Computed values

Crystal & Symmetry & Theory & Result \\
\hline
NpLiBr$_6$ & R-3, rhombohedral & r2SCAN+rVV10 & hole eff. mass (ab plane) 6.1 m₀ \\
La3BiO6 & R-3 & r²SCAN & hole eff. mass (ab plane) 4.2 m₀; c-axis hole mass m$_h$,c 2.2 m₀ \\
MnSO4 & Pnma & r2SCAN+U & hole effective mass along the a axis 2.1 m₀; hole effective mass along [010] 5.6 m₀; c-axis hole mass m$_h$,c 8.1 m₀ \\
SnMnCu$_2$Se$_2$S$_2$ & C2, monoclinic & r²SCAN & hole eff. mass (11° from a) 0.74 m₀; hole effective mass along [010] 1.0 m₀; hole mass 11° off the ab-plane normal 3.0 m₀ \\
CdKP & P4/nmm, tetragonal & r2SCAN+rVV10 & hole eff. mass (ab plane) 0.38 m₀; c-axis hole mass m$_h$,c 27 m₀ \\
C$_{10}$H$_{16}$Ag$_2$I$_4$N$_4$ & P-1, triclinic & r2SCAN+rVV10 & hole effective mass m$_h$* at 19° from the b* axis 1.2 m₀; hole eff. mass (19° from a) 7.1 m₀ \\
Ni$_2$CuNaF$_8$ & Cmmm, orthorhombic & r2SCAN+U & hole effective mass along the a axis 5.9 m₀; hole effective mass along [010] 16 m₀ \\
Li$_2$B$_2$S$_7$ & C2/c, monoclinic & r²SCAN & hole effective mass along [010] 1.4 m₀; hole eff. mass (7° from a) 2.4 m₀; hole mass 7° off the ab-plane normal 5.7 m₀ \\